| compound | case | theory | remark | result |
|---|---|---|---|---|
| amorphous In-Ga oxide (In:Ga = 1:2) | O atom (bonded to 1 In and 2 Ga; 2.65 Å from the defect) at an O vacancy holding two H (charge 0; as two H on metals; the missing O was bonded to 3 Ga; nearest metals Ga at 1.9 Å, Ga at 2.3 Å, Ga at 2.7 Å, Ga at 3.0 Å and Ga at 3.3 Å) | r²SCAN | not checked against measurements; a learned potential made the glass; includes a lasting rearrangement of the glass; with the core hole its sign may differ | initial-state O 1s core-level shift (CLS) from the mean O binding energy in the defect-free film -0.20 eV; O 1s binding energy shift in the initial-state approximation, relative to the same atom without the defect -0.35 eV |
| an O vacancy with added 2 H near the interface of SiO2 on the polar faces of 4H-SiC | 2.6 Å into the amorphous SiO2 from interface 1, the Si face, (0001), of 4H-SiC against SiO2 | HSE06 | one site in one model; includes a wider rearrangement of the stack; its rebonding leaves an atom further out short of a bond; not checked against measurements | binding energy (positive if bound) relative to 2 separate atoms of interstitial H 4.1 Å into the amorphous SiO2 (Fermi level at the VBM of 4H-SiC) 0.12 eV |